C₂In₂WZr₃ in P3m1, #156 / DFT-PBEsol / minimum optical phonon frequency ω_min at the Γ point (imaginary modes negative) 59.72 cm-1 / phonon-limited basal-plane resistivity at 300 K 24.73 uOhm cm / c-axis electron-phonon resistivity at 300 K 87.32 uOhm cm / mean free path of electrons at 300 K 14.36 nm
Mg₃STe₂ in P3̄m1, #164, +2% (101̄0) biaxial strain / DFT-HSE06 (remark: without LO-TO splitting) / highest Γ-point phonon frequency 303 cm-1
PdPt3Ag in C2/c / DFT-HSE06 / D(E) averaged from about 0.2 eV below to about 0.2 eV above EF 0.893 states/eV per atom
C₃MoTaW in P6̄, #174 / DFT-PBEsol / bulk modulus 361 GPa